Calculated properties

Within DFT-r2SCAN, cubic RhCu3 (Pm-3m) is found to have an average net Bader charge per Rh atom of -0.38 e and an average net Bader charge per Cu atom of 0.13 e.

Within r²SCAN+rVV10, trigonal Fr2PoO3 (P-3) is found to have a me* of 1.10 m₀.

monoclinic Ti6Ir5Ga (C2/m) was studied in DFT-r2SCAN, where its occupation n_3d per Ti atom equals 2.9, its DOS-weighted average of E − EF over occupied Ti 3d states equals -2.47 eV, its occupation n_5d per Ir atom equals 7.9, its DOS-weighted average of E − EF over occupied Ir 5d states equals -3.50 eV, its occupation n_4s per Ga atom equals 1.2 and its DOS-weighted average of E − EF over occupied Ga 4s states equals -7.40 eV.

Within r²SCAN+rVV10, monoclinic KUBr6 (C2/m) is found to have a U–Br nearest-neighbor distance of 2.67 angstrom and a K–Br nearest-neighbor distance of 3.26 angstrom.

Within DFT-HSE06, triclinic K2Cd(SeO4)2·2H2O (P-1) is found to have a calculated direct band gap of 5.33 eV and a calculated band-gap energy (incl. SOC) of 5.22 eV.

Within r²SCAN+U, Ba2MnO4 (Pnma) is found to have a Vzz at the Mn nucleus of -9.80 ×10²¹ V/m², a η of the EFG at Mn of 0.57, a size of the Mn NMR quadrupolar coupling CQ of 78.2 MHz and a frequency of the uppermost Mn NQR line of 22.2 MHz.

Within DFT-r2SCAN, tetragonal MgAgGa (I4mm) is found to have an average Bader volume of Mg of 6.2 Å3, an average Bader volume of Ag of 24.4 Å3 and an average Bader volume of Ga of 22.6 Å3.

tetragonal EuZn11 (I41/amd) was studied in DFT-r2SCAN, where its average Bader volume of Eu equals 19.8 Å3 and its average Bader volume of Zn equals 15.2 Å3.

Within r²SCAN+rVV10, triclinic C6H7N3OS (P-1) is found to have an elastic constant C24 of 6.2 GPa, an elastic constant C25 of -0.9 GPa, an elastic constant C26 of 19.4 GPa, an elastic constant C34 of 5.6 GPa, an elastic constant C35 of -5.4 GPa and an elastic constant C36 of -0.6 GPa.

orthorhombic Eu2TaN3 (Cmc21) was studied in DFT-r2SCAN, where its atomic volume equals 17.8 A^3/atom.

Within DFT-r2SCAN, Li2AuSn2 (I41/amd) is found to have a ħω_p of 4.69 eV, an rms band velocity at the Fermi level of 8.03 ×10⁵ m/s, an interconnect figure of merit ρλ of 19.0 ×10⁻¹⁶ Ω m², a min. plasma freq. of 4.11 eV, a highest plasma frequency ωp in any direction of 4.95 eV and a ρ0λ along the best axis of 17.0 ×10⁻¹⁶ Ω m².

Na2Hg2OsO6 (C2/m) was studied in DFT-HSE06, where its calculated band gap Eg equals 2.14 eV.

orthorhombic Sc2MgGa3 (Fmmm) was studied in DFT-r2SCAN, where its lightness (L*) equals 78, its a* equals 0.00, its b* equals 1 and its chroma C* equals 1.

Within DFT-r2SCAN, CaPtGe3 (I4mm) is found to have a ρλ product along the least favorable axis of 19.4 ×10⁻¹⁶ Ω m².

Within r²SCAN+rVV10 shifted to the HSE06 gap, trigonal Rb2PbSnSb2 (P3m1) is found to have a long-wavelength limit of the optical refractive index n∞ of 3.37, a high-frequency dielectric constant ε∞ of 11.4, a RI at 589 nm of 3.84, an optical birefringence (λ → ∞) of 0.491, a birefringence (λ = 589 nm) of 1.369 and a lowest photon energy with direct absorption coefficient α_dir ≥ 1 μm⁻¹ of 0.67 eV.

Within DFT-r2SCAN, tetragonal Ni5Cu2Ga (I4/mmm) is found to have a calculated band gap Eg of 0.00 eV.